Computed values

When He_i migration in Co (P6_3/mmc) (spin-polarized, FM order) is calculated with r2SCAN on rescaled RPBE geometries (remark: not checked against measurements; this functional tends to overestimate metals' moments), the migration barrier for 3D diffusion without ZPE correction is 0.18 eV and the energy barrier to diffusion in 3D with zero-point vibrational energy from RPBE is 0.16 eV. We ran r2SCAN on rescaled RPBE geometries on I_i migration in Ni (Fm-3m) (FM, in its equilibrium configuration I sits on a Ni lattice site, having kicked out the original Ni atom) (remark: not checked against measurements; the lowest interstitial has a host atom off its site, which may take a high barrier to reach; in the undisturbed crystal it would dissolve less, bind to vacancies more strongly and perhaps move faster; the small cell strains the interstitial, raising its energy; the small cell strains the saddle, raising its energy; this functional tends to overestimate metals' moments) and found that its migration barrier for 3D diffusion without ZPE correction is 0.92 eV and its energy barrier to diffusion in 3D with zero-point vibrational energy from RPBE is 0.92 eV.